ferroelectric orthorhombic (Pca2_1) Hf0.5Zr0.5O2 with 1.56% uncompensated oxygen vacancies (per O site), (001) epitaxial film, 0% biaxial strain, alloy modeled by one Hf16Zr16O63 SQS by HSE06 on r2SCAN+rVV10 geometries (remark: not checked against measurements) → computed band gap (counting any defect levels) 2.41 eV
planar layered-hexagonal ZnO, constrained flat, coherent with the wurtzite (0001) plane under -2% biaxial strain by GGA-PBEsol (remark: the same calculation in HSE06 missed its lab check) → computed band gap 0.93 eV
P42/nmc ZrO2 containing 6.25 cation% Y, 3.12 cation% Ge and compensating vacancies on 1.56% of O sites, fully relaxed Zr29Y2GeO63 supercell, one special quasi-random structure by r2SCAN+rVV10 (remark: not checked against measurements) → computed band gap (counting any defect levels) 4.56 eV
yttrium-doped wurtzite AlN (16.7% of cation sites), (0001) epitaxial film, 0% biaxial strain, alloy modeled by one Al40Y8N48 SQS by GGA-PBEsol (remark: the same calculation in HSE06 missed its lab check) → computed band gap (counting any defect levels) 3.25 eV
wurtzite GaN with Ca on 8.33% of the cation sites and Hf on 8.33% of the cation sites, stress-free, one quasi-random Ga40Ca4Hf4N48 cell, uniform polarization reversal through the layered hexagonal structure by HSE06 on r2SCAN+rVV10 geometries → computed band gap (at the transition state) 2.41 eV
rutile TiO2 with 1 Zn for Ti and 2 Sb for Ti in 8 formula units, lowest arrangement found, stress-free, space group Imm2 by DD-PBE0 on r2SCAN+rVV10 geometries (remark: not checked against measurements) → computed band gap 3.55 eV
polar orthorhombic ZrO2 (space group 29) with a cation-site Si fraction of 6.25%, (001) epitaxial film, -2% biaxial strain, alloy modeled by one Zr30Si2O64 SQS by HSE06 on r2SCAN+rVV10 geometries (remark: not checked against measurements) → computed band gap (counting any defect levels) 5.32 eV
wurtzite AlN with Ca on 8.33% of the cation sites and Si on 8.33% of the cation sites, (0001) film at +1% biaxial strain, one quasi-random Al40Ca4Si4N48 cell, lowest unconstrained path found for polarization reversal in 48 formula units by HSE06 on r2SCAN+rVV10 geometries → computed band gap (at the transition state) 4.12 eV
charge-compensated V-doped monoclinic HfO2 (P21/c) with V on 12.5% of the metal sites and metal vacancies on 3.12% of the metal sites, fully relaxed Hf27V4O64 supercell, one special quasi-random structure by HSE06 on r2SCAN+rVV10 geometries (remark: not checked against measurements) → computed band gap (counting any defect levels) 3.49 eV
(100) 180° domain wall in orthorhombic Pca21 ZrO2, at -3% equibiaxial strain across the polar axis, tetragonal pattern retained and polar layers in register by HSE06 on r2SCAN+rVV10 geometries (remark: not checked against measurements) → computed band gap (of a single domain, on the supercell's k-mesh) 5.43 eV, computed band gap (with the walls, on the supercell's k-mesh) 5.43 eV, valence band edge relative to a single domain's 0.04 eV, conduction band edge relative to a single domain's 0.05 eV
the 180° domain wall on (010) in polar orthorhombic (Pca21) HfO2, with the tetragonal pattern kept and the polar layers in register by HSE06 on r2SCAN+rVV10 geometries (remark: not checked against measurements) → computed band gap (of a single domain, on the supercell's k-mesh) 6.12 eV, computed band gap (with the walls, on the supercell's k-mesh) 6.01 eV, valence band edge relative to a single domain's 0.13 eV, conduction band edge relative to a single domain's 0.03 eV
α-In2Se3 homobilayer in the AcBbA BcCaB configuration with both tetrahedrally coordinated sides at the interface, in-plane lattice strained -1% along both axes, site letters run upward, cations lowercase and anions uppercase by HSE06 on r2SCAN+rVV10 geometries (remark: not checked against measurements; a layer's own planes slip at some shifts, so it may keep its form only by symmetry) → computed band gap 1.31 eV
antipolar Pbca-HfO2 with 12.5% of the host cations replaced by indium and 12.5% by niobium, fully relaxed Hf24In4Nb4O64 supercell, one special quasi-random structure by HSE06 on r2SCAN+rVV10 geometries (remark: not checked against measurements) → computed band gap (counting any defect levels) 4.50 eV
Ca-Si co-doped wurtzite AlN with 4.17% Ca and 4.17% Si on the cation sites, fully relaxed Al44Ca2Si2N48 supercell, one special quasi-random structure by r2SCAN+rVV10 (remark: the same calculation in HSE06 missed its lab check) → computed band gap (counting any defect levels) 4.18 eV
(Y, Ta) co-doped CaTiO3 perovskite (1 Y and 1 Ta on Ti sites per 8 f.u.), most stable configuration found, fully relaxed cell, P1 symmetry by HSE06 on r2SCAN+rVV10 geometries (remark: not checked against measurements) → computed band gap 4.00 eV
HfO2 (polar orthorhombic Pca2₁) doped with Sc on 6.25% of the cation sublattice and charge-balanced by vacancies on 1.56% of O sites, fully relaxed Hf30Sc2O63 supercell, one special quasi-random structure by HSE (remark: not checked against measurements) → computed band gap (counting any defect levels) 5.15 eV